Calculated properties

With MVS, we obtain for La8Pt2Se2TeS3 (C2/m) (-2.25% biaxial strain in the (100) plane, other dimensions held) a density of states within about 0.4 eV of the Fermi level of 0.575 states/eV per atom.
Calculations on Cs2NaMnClF5 (I4mm) with PET-OMat-S+D3(BJ) (machine-learned potential) (remark: without LO-TO splitting) yield a highest zone-center phonon frequency of 507 cm⁻¹.
With HSEsol+SOC, we obtain for CaLaIrZn (Amm2) a calculated band gap of 0.00 eV.
When unstrained MoGe2 (phase not stated) is measured, the band gap is 0 eV (metallic, no gap). Calculations on C11b MoGe2 (-0.8% uniaxial strain along [110]) with rSCAN yield a calculated band gap of 0.00 eV.
With HSE06, we obtain for Ca5Au4Pb (P4/mmm) a calculated band gap of 0.00 eV.
With r2SCAN, we obtain for B4NAsSb2 (P3m1) a calculated band gap of 0.00 eV.
With rVV10, we obtain for C4Cl3CoO4Ge (R3) a calculated band gap of 2.50 eV.
Calculations on Nb2W3 (R-3m) with PBEsol yield a density of states within about 0.2 eV of the Fermi level of 0.498 states/eV per atom.